We ran r²SCAN+SOC on rhombohedral Ag$_{2}$Cl$_{6}$CsIn [#146] and found that its bandgap (r2SCAN, SOC included) is 2.11 eV.